{"compound": "CaGeSeO6", "space_group": "P312", "system": "(11-20) surface, 7.3 Å film", "method": "HSE06", "ionization potential (IP) [eV]": 8.27}
{"compound": "MnCoTe2", "space_group": "P-4m2", "method": "rVV10+SOC", "remark": "doubtful", "electronic density of states near the Fermi level (within about 0.2 eV) [states/eV per atom]": 0.828, "largest single-site spin moment (m_max) [Bohr magnetons]": 3.021, "largest absolute orbital contribution to an atom's magnetic moment [Bohr magnetons]": 0.093}
{"compound": "Ca2AsH", "space_group": "Cmcm", "system": "neutral H vacancy (V(H)), vs. pure elements, 32 atoms/cell", "method": "SCAN+rVV10", "remark": "doubtful: it includes the strain energy of another functional's geometry", "defect formation enthalpy ΔHf [eV]": 1.36}
{"compound": "Ca3LaAl8", "space_group": "R3m", "system": "neutral Al vacancy (site 2 of 4), 48-atom cell", "method": "r2SCAN-L", "electronic density of states near the Fermi level (within about 0.4 eV) [states/eV per atom]": 0.515}